Computed values

crystal & theory & remark & Ir-Br bond length to the leaving ligand in the reactant [Å] & total Wiberg-Mayer bond order to the dissociating ligand & relaxed stretching force constant of the bond being broken [N/m] & Bader fragment charge of the leaving ligand before dissociation [e] & electronic dissociation energy with fragments kept at their geometries in the reactant [kJ mol⁻¹] \\
\hline
gas-phase reaction IrBr3 → IrBr2 + Br & PBE0-D3(BJ) & a ground state's spin is unsure & 2.311 & 0.98 & 269 & -0.17 & 240 \\